Calculated properties

PBE bands matched to HSE06, with golden-rule ionisation and PBE phonon scattering in an energy-diffusion equation gives a doped GaAs layer (d = 0.95 µm, N = 1·10¹⁵ cm⁻³) a field at which the hole ionization coefficient β equals 10⁴ cm⁻¹ of 0.296 MV/cm. PBE bands matched to HSE06, with golden-rule ionisation and PBE phonon scattering in an energy-diffusion equation predicts that a doped InP layer (d = 0.95 µm, N = 1·10¹⁵ cm⁻³) has a field at which the hole ionization coefficient β equals 10⁴ cm⁻¹ of 0.392 MV/cm. PBE bands matched to HSE06, with golden-rule ionisation and PBE phonon scattering in an energy-diffusion equation predicts that 0.65 µm of Ga4As3P, doped to 1e15 cm⁻³ has a field at which the hole ionization coefficient β equals 10⁴ cm⁻¹ of 0.363 MV/cm.